An O atom (bonded to 2 In and 2 Zn; 2.91 Å from the defect) at interstitial H (charge +1; as a hydroxyl; nearest metals Zn at 2.5 Å, Ga at 2.6 Å, In at 2.6 Å, Zn at 2.9 Å and In at 3.1 Å) in a-InGaZnO₄ cooled at a rate of 270 × 10¹² K/s was studied in DFT (r2SCAN) (remark: such values missed their lab check; a learned potential made the glass), where its C_Q(¹⁷O) equals 3.11 MHz and its quadrupole asymmetry parameter η equals 0.74.